DFT results

formula, symmetry, functional, remark, result, experiment
Y4AgBiS8, R3m, r²SCAN+rVV10 and r²SCAN, signs depend on the cell's orientation, piezo constant e15 0.05 C/m²; piezo constant e22 0.04 C/m²; piezo constant e31 0.12 C/m²; piezo constant e33 0.37 C/m², -
Li2In2GeS6, Cc, r2SCAN, signs depend on the cell's orientation, piezo constant e31 0.07 C/m²; piezo constant e32 0.06 C/m²; piezo constant e33 -0.24 C/m²; piezo constant e35 -0.04 C/m², -
Ag2In2SiS6, Cc, r2SCAN, signs depend on the cell's orientation, piezo constant e31 0.01 C/m²; piezo constant e32 0.06 C/m²; piezo constant e33 -0.34 C/m²; piezo constant e35 -0.14 C/m², -
ZrAsO4, Cm, r2SCAN, signs depend on the cell's orientation, piezo constant e11 -0.04 C/m²; piezo constant e12 0.29 C/m²; piezo constant e13 0.28 C/m²; piezo constant e15 -0.20 C/m²; piezo constant e24 0.00 C/m²; piezo constant e26 0.02 C/m², -
LaAl3(BO3)4, R32, r2SCAN, signs depend on the cell's orientation, piezo constant e11 0.96 C/m²; piezo constant e14 -0.31 C/m², -
Fe3B7O14, Cc, r²SCAN+U and HSE06, signs depend on the cell's orientation, piezo constant e11 -0.25 C/m²; piezo constant e12 0.08 C/m²; piezo constant e13 -0.09 C/m²; piezo constant e15 0.00 C/m²; piezo constant e24 -0.02 C/m²; piezo constant e26 0.13 C/m², -
Ni3FeSe4, P-43m, r²SCAN+U and HSE06, signs depend on the cell's orientation, piezo constant e31 -0.10 C/m²; piezo constant e32 -0.03 C/m²; piezo constant e33 0.01 C/m²; piezo constant e34 0.00 C/m²; piezo constant e35 0.00 C/m²; piezo constant e36 0.14 C/m², -
InAl2Sb3, Cc, r²SCAN+rVV10 and r²SCAN, signs depend on the cell's orientation, piezo constant e31 0.04 C/m²; piezo constant e32 0.06 C/m²; piezo constant e33 -0.10 C/m²; piezo constant e35 -0.01 C/m², -
MgTiNi2Sb2, I-42d, r2SCAN, signs depend on the cell's orientation, piezo constant e14 -0.16 C/m²; piezo constant e36 -0.14 C/m², -
Ag2Al2Se3S, C2, r2SCAN, signs depend on the cell's orientation, piezo constant e14 -0.02 C/m²; piezo constant e16 -0.17 C/m²; piezo constant e21 -0.20 C/m²; piezo constant e22 0.03 C/m²; piezo constant e23 0.38 C/m²; piezo constant e25 0.16 C/m², -
Ba5OS4, I4, r²SCAN+rVV10 and r²SCAN, signs depend on the cell's orientation, piezo constant e14 -0.02 C/m²; piezo constant e15 0.02 C/m²; piezo constant e31 -0.05 C/m²; piezo constant e33 0.50 C/m², -
YInGeS4, P21, r²SCAN+rVV10 and r²SCAN, signs depend on the cell's orientation, piezo constant e34 0.01 C/m²; piezo constant e36 -0.14 C/m², -
ferroelectric LiTaO3, -, r2SCAN, signs depend on the cell's orientation, piezo constant e15 2.93 C/m²; piezo constant e22 2.09 C/m²; piezo constant e31 0.03 C/m²; piezo constant e33 1.67 C/m², "piezoelectric coefficient e15 2.7 C/m² (single crystal), piezoelectric coefficient e31 -0.1 C/m² (single crystal), piezoelectric coefficient e33 1.9 C/m² (trigonal, single crystal)"
Mg3Fe3(PO4)4, P1, r²SCAN+U and HSE06, signs depend on the cell's orientation, piezo constant e21 -0.01 C/m²; piezo constant e22 0.00 C/m²; piezo constant e23 0.00 C/m²; piezo constant e24 0.06 C/m²; piezo constant e25 0.01 C/m²; piezo constant e26 -0.02 C/m², -
Mg4TeSe3, R3m, r²SCAN+rVV10 and r²SCAN, signs depend on the cell's orientation, piezo constant e15 -0.12 C/m²; piezo constant e22 0.17 C/m²; piezo constant e31 -0.11 C/m²; piezo constant e33 0.27 C/m², -
MgHg3Te4, P-43m, r²SCAN+rVV10 and r²SCAN, signs depend on the cell's orientation, piezo constant e14 0.10 C/m², -